First-principles data

Calculations on the band of the symmetric N-H stretch of NH2 bonded to Si (2 modes per cell) at the reacting site before the step N-H* + SiMe3(NMe2) → N-SiMe3* + HNMe2 on amorphous Si3N4 surface carrying 4.3 × 10¹⁴ NH2/cm² and 4.3 × 10¹⁴ NH/cm² (slab model with a cell area of 1.2 nm²) with rev-vdW-DF2 (remark: not checked against measurements; one small patch, and a learned potential made the glass) yield an integrated IR absorption intensity per cell, polarised along the surface normal of 4.1 km/mol.

With harmonic transition-state theory on RPBE//rev-vdW-DF2, we obtain for O3(ads) → O2(ads) + O(ads) on Rh(211) at an O precoverage of 7.5 nm⁻² (periodic surface cell of 1.07 square nanometres) (remark: the layer rearranges into a higher form than its reference, and a lower one may exist; any barrier to entering the layer is left out; no saddle, as the path falls straight to the products) a log10 of the reactive sticking coefficient at 300 °C, neglecting site blocking by the layer of 0.0.

With rev-vdW-DF2, we obtain for a single rhodium atom substituted into the titanium lattice 2.2 Å beneath the (0001) face (remark: this method missed its lab check on pure metals; magnetic, but relaxed without spin) a substitutional energy of Rh at the Ti site (μ_Rh and μ_Ti from the pure solids) of -0.98 eV and an energy change on moving the impurity to this site from an equivalent site 4.5 Å below the surface of 0.11 eV.

With r²SCAN+rVV10, we obtain for a 4-atom Sb cluster on bare CoSi2(111), ending in a Si-Co-Si trilayer (lowest form found, unreacted with the surface) (remark: this method missed its lab check) an energy gain per atom on clustering of isolated adatoms (positive if clustering is favourable) of -0.25 eV, an energy required to detach a single atom from the cluster onto the bare surface as an isolated adatom of -0.50 eV, an energy released per atom on forming the adsorbed cluster from free gas-phase atoms (positive if exothermic) of 3.76 eV and a dissociation energy into adsorbed 2-atom and 2-atom clusters of 0.06 eV.

Calculations on V_O+N near the a-Al2O3/ZnO(11-20) interface (in the amorphous Al2O3, 0.5 Å away from interface 1) with HSE06 (remark: one site in one model; this method missed its lab check) yield an isotropic N-14 hyperfine coupling constant of the atom with the largest spin density, charge state +3 of 21.9 MHz.

Calculations on the reaction NH3(g) + CH3* → NH2* + CH4(g) (exchange with a surface group; the molecule's H atom bonds to the surface group's C atom, and the rest of the molecule stays on the surface) at a surface In atom on otherwise adsorbate-free InN(10-10) surface (next to an H-covered N atom, in-plane cell area 1.61 nm²) with transition-state theory on HSE06-D3(BJ)//r²SCAN+rVV10 (remark: not checked against measurements; the barrier may be largely the molecule's release from another site) yield a log10 of the number of barrier crossings per second per free site from the gas at 1 Torr, 400 °C of 1.6, a log10 of the number of barrier crossings per second per free site from the gas at 1 Torr, 550 °C of 1.6, a log10 of the number of barrier crossings per second per free site from the gas at 1 Torr, 700 °C of 1.7, a log k (base 10, s⁻¹) referenced to the adsorbed state, T = 400 °C of 1.9, a log k (base 10, s⁻¹) referenced to the adsorbed state, T = 550 °C of 3.9 and a log k (base 10, s⁻¹) referenced to the adsorbed state, T = 700 °C of 5.3.

With RPBE, we obtain for P transport along the coincidence interface of Ir(111) with SiO2(0001) (α-quartz, O-terminated) (13:4 surface unit cells, twist angle 13.9°, in-plane strain in SiO2 of -0.4% and -0.4%) (remark: the same calculation in r2SCAN missed its lab check; an idealized interface; metastable, as the host can rebuild around the defect) a ΔE for moving the solute from its most stable bulk Ir site to the segregation site (negative = downhill) of -3.41 eV.

Calculations on a Mg atom (bonded to 2 C, and to 4 W of the surface) of intact adsorbed MgCp2 on bare W(110) (coverage 0.88 per nm²) with RPBE ΔSCF on r²SCAN+rVV10 geometries (remark: its lab check passed, but had no case like this; partly dissociated, with a bond stretched by over 18%; its calibration, in a metal, may not carry over) yield a Mg 2p3/2 BE (vs. E_F, one-point calibration to experiment) of 49.77 eV.

With r²SCAN+rVV10//rev-vdW-DF2, we obtain for SiH3N(CH3)2 adsorbed on the Si-terminated (10-12) face of NbSi2 after preadsorption of 7.8 CH3 species per nm² (periodic surface cell of 1.53 square nanometres) (remark: the same calculation in rev-vdW-DF2 missed its lab check on clean surfaces; the surface itself rearranges; may include a further rebuilding of the surface) an adsorption energy E_ads (negative = bound) of -0.37 eV.

Calculations on a Ga atom (bonded to 5 O; 3.13 Å from the defect) at an O vacancy holding one H (charge -1; as H on metal; the missing O was bonded to 3 In and 1 Ga; nearest metals In at 1.9 Å, In at 2.0 Å, Ga at 2.1 Å, In at 2.7 Å and Ga at 3.7 Å) in non-crystalline In-Ga oxide of metal composition In:Ga = 3:1 with LAK on r²SCAN geometries (remark: such values missed their lab check; a learned potential made the glass; it may ionize in a larger cell; metals trap two of the electrons, and in HSE06 such forms are almost never as stable as charge +1; the sign means little, as η is near 1) yield a NQCC C_Q for Ga-71 of 9.3 MHz.

With PBEsol on HSE06 geometries, we obtain for a Cd-for-Si substitution in zinc-blende SiGe (an ordered alloy, charge 0, spin 1, about C3v symmetry, nucleus: Ge with 4 Si at 2.40 to 2.41 Å, 3.81 Å from the atom with the most spin, mean of 6 alike) (remark: the ground state is unsure; probably depends on the cell's size) a Voronoi atomic spin population ρ of 0.028 electrons.

With r²SCAN, we obtain for a Zn atom (bonded to 4 O at 1.97 to 2.04 Å) in amorphous In-Ga-Zn-O (In:Ga:Zn = 1:4:1) (defect-free quenched configuration #6) (remark: such values missed their lab check; a learned potential made the glass) a zinc-67 quadrupolar coupling C_Q of 30.4 MHz and an electric-field-gradient (EFG) asymmetry η of 0.42.

Calculations on an Au interstitial defect in zinc-blende gallium phosphide [F-43m, #216] (Δμ_i = 0 for all elements, relative to the elemental phases) with HSE06 (remark: a lower state may be missing; not checked against measurements) yield a defect formation enthalpy with the Fermi energy at midgap of 3.19 eV, a favored charge state for the Fermi level at the gap center of 1 e, an energy of formation for net charge +1 with the electron chemical potential at the VBM of 2.06 eV and an energy of formation for net charge -1 with the electron chemical potential at the VBM of 5.15 eV.

With r²SCAN, we obtain for cubic rocksalt (B1) GaN with calcium and tin substituting 25% and 25% of the cations, respectively (no applied stress, one SQS realization with cell contents Ga24Ca12Sn12N48) (remark: the same calculation in HSE06 missed its lab check) a computed bandgap (counting any defect levels) of 1.4 eV.

Calculations on C on Ga's site with added H near the interface of Si3N4 on the polar faces of GaN (d = 0.5 Å into GaN, interface 1: Ga-polar GaN(0001)/Si3N4) with HSE06 (remark: one site in one model; this method missed its lab check) yield an isotropic C-13 hyperfine coupling of the atom with the most spin at charge state +1 of 333.1 MHz.

With r²SCAN ΔSCF on r²SCAN+rVV10 geometries, we obtain for a surface Ga atom (bonded to H and 3 N; 0.1 Å above the adsorbate-free surface's top heavy atom) beside reacted SiH3(NiPr2) (split into C6H16NSi (on Ga and N) and H (on Ga)) on bare GaN(10-10) (coverage 1.01 per nm²) (remark: its lab check passed, but had no case like this; its calibration, in a metal, may not carry over; other products may be lower) a Ga 2p3/2 BE (vs. E_vac of the adsorbate-free surface, one-point calibration to experiment) of 1122.04 eV.

Calculations on a Ge-for-Al substitution complexed with a Cl-for-O substitution in alpha-aluminum oxide [R-3c, #167] (charge +1, spin 1/2, about C1 symmetry, nucleus: O with 1 Ge at 1.83 Å and 3 Al at 1.85 to 2.02 Å, 1.83 Å from the atom with the most spin) with r²SCAN on HSE06 geometries (remark: this charge is never the stable one) yield a Voronoi atomic spin population ρ of 0.106 electrons.

With HSE06, we obtain for an O vacancy with added H near the interface of amorphous ZrO2 on amorphous Al2O3 (0.1 Å into the amorphous Al2O3 from interface 1) (remark: one site in one model; not checked against measurements) an E_b (positive if bound) vs. interstitial H 5.8 Å into amorphous ZrO2, E_F at the conduction band minimum of amorphous ZrO2 of 0.20 eV.

Calculations on Mo at the Ir Σ3 (112)[1-10] symmetric tilt GB (fcc) (1 solute atom per 0.72 nm²) with PBEsol (remark: only its sign in r2SCAN was checked against measurements) yield a change in Griffith work of interfacial separation per solute atom (Rice-Wang, negative if embrittling), solute at the energetically preferred site on either fracture surface of -0.24 eV.

With HSE06 on r²SCAN geometries, we obtain for an O atom (bonded to 2 In and 1 Ga; 2.63 Å from the defect) at an O vacancy holding two H (charge +2; as one H on metal and a hydroxyl; the missing O was bonded to 2 In and 2 Ga; nearest metals Ga at 2.0 Å, In at 2.3 Å, Ga at 2.3 Å, In at 3.0 Å and In at 3.3 Å) in non-crystalline In-Ga oxide of metal composition In:Ga = 1:1 (remark: such values missed their lab check; a learned potential made the glass) a NQCC C_Q for ¹⁷O of 6.25 MHz.

Calculations on TiO2 in the rutile structure with Al on 1 of the Ti sites and H on 1 of the interstitial sites in 8 formula units ((101) film strained to lattice-match SnO2, minimum-energy configuration among those sampled, P1 space group, ideal rutile coordinate system) with PBEsol (remark: not checked against measurements; for one orientation of the dopants; the film keeps a shear from its dopants' order) yield a lattice parameter a of 4.845 Å, a b lattice parameter of 4.706 Å and a unit-cell edge length c of 2.907 Å.

With r²SCAN, we obtain for a free-standing 4.12 nm thick (001) film of NbAs [I41md] (28 atomic layers, unlike faces with the top one Nb-terminated, 300 K, current along the more conductive in-plane <100> axis, by projection on atomic spheres) (remark: magnetic here, unlike the bulk, perhaps spuriously; very sensitive to the Fermi level) a layer-resolved ballistic conductance fraction (layer 7 from the top, Nb plane) of 4.6 %, a layer-resolved ballistic conductance fraction (layer 8 from the top, As plane) of 0.4 %, a layer-resolved ballistic conductance fraction (layer 9 from the top, Nb plane) of 2.9 %, a layer-resolved ballistic conductance fraction (layer 10 from the top, As plane) of 0.4 %, a layer-resolved ballistic conductance fraction (layer 11 from the top, Nb plane) of 2.8 % and a layer-resolved ballistic conductance fraction (layer 12 from the top, As plane) of 0.4 %.

With r²SCAN, we obtain for AlAs (F-43m) with Se on 1.56% of the As sites (3.4×10²⁰ cm⁻³) (periodic array of neutral dopants, at the undoped r2SCAN lattice, no spin-orbit coupling) (remark: the same calculation in HSE06 missed its lab check) an optical mass m_opt of the unperturbed host bands filled to the same electron concentration of 0.376 m0 and an unscreened plasma frequency ħω_p (rigid-band model of the undoped host, same electron density) of 1.12 eV.

With PBEsol on HSE06 geometries, we obtain for a H interstitial defect complexed with a La-for-Zr substitution in zircon-type ZrSiO4 (charge -1, spin 1/2, about C1 symmetry, nucleus: Zr with 8 O at 2.15 to 2.36 Å, with the most spin) (remark: not checked against measurements; this charge is never the stable one) an e²qQ/h (⁹¹Zr) of -38.0 MHz.